Simulation summary

Formula; Space group; Case; Theory; Remark; Result; experimental value
ZnV2O4 (zinc vanadium oxide); P3m1; -; GGA-PBEsol; -; "DOS within ~0.4 eV of EF 0.592 states/eV per atom; spin polarisation of the electronic states near the Fermi level 69.55 %; largest atomic spin magnetic moment 1.626 μ_B"; ZnV2O4 (phase not stated): ordered moment 0.8 μB (for V, 4.2 K)
InGa3P4; Amm2; Mg substituting for In, 1 in 4; r2SCAN+rVV10; -; substitution energy E_sub 0.33 eV; -
ordered In0.4Al0.6Sb; I-4m2; (100) face, 6.7 Å film; r2SCAN meta-GGA; -; ionization potential (IP) 4.94 eV; -
intermetallic Zr4NiBi2; I4/mcm; (101) face, 6.9 Å film; r2SCAN meta-GGA; -; specific surface energy 1.44 J/m^2; -
intermetallic Fe4CoPdNi2; I4mm; -; DFT-LDA; doubtful: it includes the strain energy of another functional's geometry; formation energy 0.02 eV per atom; -
SrCuAs (strontium copper arsenide); P-6m2; (11-20) face, 10.4 Å film; vdW-DF2; -; DOS within ~0.2 eV of EF 0.091 states/eV per atom; -
Sr2AlNbO6; Fm-3m; Na substituting for Al, 1 in 4; r2SCAN meta-GGA; -; "total spin magnetic moment of the cell 2 μ_B; largest atomic spin magnetic moment 0.451 μ_B"; -
TaPd3; -; (10-10) film, about 14 Å thick ({10-10} on the underlying hexagonal axes); GGA-PBEsol; -; DOS within ~0.2 eV of EF 0.605 states/eV per atom; -